First-principles data

[DFT-PBEsol] ordered Sn0.125Si0.875 (space group No. 121): theoretical band gap = 0.35 eV
[DFT-HSE06] Cu2ZnSnS4 (space group I-4), at 8 GPa: CBM effective mass = 0.20 m₀
[DD-r²SCANH] C3H9ClSi (space group No. 11): theoretical direct gap Eg,dir = 9.599 eV
[DFT-r2SCAN] ordered BaIn2.5Al1.5 (space group No. 115), under 0.5 GPa pressure: a = 4.820 angstrom, unit-cell parameter c = 11.71 angstrom, density = 5.675 g cm⁻³, avg. NN distance rNN = 2.972 angstrom, minimum first-shell coordination distance d_min of Al = 2.724 angstrom, longest Al–X distance (X = first-shell neighbor) = 2.793 angstrom